Simulation summary

Q: What does PBEsol give for Mn at the Σ11 (113)[11̄0] symmetric tilt grain boundary of fcc Cu (one solute atom per 0.85 nm²) (remark: the same calculation in r2SCAN missed its lab check)?
A: The impurity segregation energy from substitutional solution in bulk copper, energetically most favourable site (negative if bound) is -0.07 eV.